Calculated properties

Formula, Symmetry, Case, Theory, Remark, Result
HfZrO4, Pc, "Sc on Hf's site next to Y on Zr's site, an ordered alloy", HSE06, the host may rearrange around Sc_Hf–Y_Zr(+1), net spin magnetic moment ms at defect charge +1 1 μ_B
Tl3AsO4, P63, "(13-40) surface, ending in half a plane of Tl2O2 over 2 Tl, AsO3, half a plane of Tl2O2 and 2 Tl", r²SCAN, -, surface energy σ 0.17 J/m²
Pt1 Si3 Y2, "P6/mmm, hexagonal", "neutral Si vacancy defect, Si-rich", r²SCAN, -, formation energy 2.35 eV
Er1 P1 S1(0 0 1) surface, "Pnma, orthorhombic", terminated by 2 S over Er, r²SCAN, 4f levels left out, energy of the lowest unoccupied surface state below the CBM 0.10 eV; isotropic surface stress f (tensile positive) 3.2 N/m
Cu2CdSnTe3S, Cm, "(110) surface, ending in half a plane of Cd over Te, from the bulk band edges", HSE06, -, E_vac − E_VBM 5.19 eV
Pb4 Th5, "P6_3/mcm, hexagonal", "neutral Th vacancy defect, site 4d at 1/3 2/3 0, Th-rich", r²SCAN, -, formation energy 1.78 eV
B1 Ba3 O3 P1(11-24) surface, "P6_3/mmc, hexagonal", "terminated by O over Ba, from the bulk band edges", HSE06, "The ionisation energy lies outside the usual range, so it may be wrong", electron affinity χ -0.32 eV
Ba3 O7 Ru2(1 0 3) surface, "I4/mmm, tetragonal", terminated by O over RuO, r²SCAN, -, work function Φ 4.48 eV
wurtz-stannite Cu2MgSiSe4(0 1 0) surface, -, "terminated by 2 Se over 2 Cu, from the bulk band edges", HSE06, -, electron affinity χ 3.55 eV
Al1 In1 Sb2, "R3m, rhombohedral", Sb-on-Al antisite, r2SCAN+rVV10 with HSE06 band edges, -, zero-phonon energy for electron capture at a centre of charge +1 0.66 eV; structural relaxation energy after a defect of charge +1 captures an electron 0.14 eV; average vibrational quantum for electron capture by a centre of charge +1 21 meV; lower bound on the Huang–Rhys factor S for electron capture in charge state +1 6.5; classical CC-diagram barrier to nonradiative electron trapping by a defect of charge +1 0.51 eV; luminescence band maximum for radiative capture of an electron by the defect with charge +1 0.53 eV
Ca7 Ni4 Sn13(1 3 1) surface, "P4/m, tetragonal", terminated by Ni over Ni and Sn, r²SCAN, -, out-of-plane displacement of outer nickel atoms (positive away from the slab centre) -0.57 angstrom
zinc-blende GaAs, F-43m, In on Ga's site next to Zn on Ga's site, HSE06, shallow levels aren't counted, only stable charge state -1 e